Q: What does DFT (PBE) give for the (1 0 0) face of tetragonal YFeAsS (space group #129) (d_slab = 4.4 Å)?
A: The mean NN distance is 2.474 angstrom, the film thickness (nucleus to nucleus) is 2.992 angstrom and the shortest interatomic distance is 2.297 angstrom.